Calculated properties

crystal & symmetry & case & functional & mean distance to the nearest neighbour [Å] & distance between the film's outermost nuclei [Å] & shortest distance between two atoms [Å] \\
\hline
Be$_4$CdS$_3$Se$_2$ & No. 160 & (11$\bar{2}$0) facet, film 7.2 angstroms in thickness & r²SCAN & 2.117 & 6.664 & 2.004 \\
Cd2SnO4 & Pbam & (010) surface, 5.0 Å film & GGA-PBEsol & 2.084 & 3.490 & 2.051 \\
rock-salt NaCl & No. 225 & (110) facet, film 16.1 angstroms in thickness & GGA-PBE & 2.785 & 14.13 & 2.713 \\
tungsten molybdenum nitride (WMoN$_2$) & No. 25 & (100) facet, film 12.8 angstroms in thickness & GGA-PBEsol & 2.129 & 11.25 & 2.063 \\